Computed values

Within r²SCAN, CaCu₂O₃ (100) (space group Pmmn) (film thickness 4.1 Å) is found to have a surface energy of 0.92 J/m².

W₅Mo (110) (space group P4/mmm) (film thickness 4.5 Å) was studied in r2SCAN+SOC, where its surface energy equals 3.30 J/m².

Within r²SCAN, the (010) surface of In3Se2S2 (space group C2/m) (9.6 Å film) is found to have a surface energy of 0.39 J/m².

Within HSE, the (010) surface of Sc2Ni2Si (space group C2/c) (5.0 Å film) (remark: doubtful: it includes the strain energy of another functional's geometry) is found to have a surface energy of 1.75 J/m².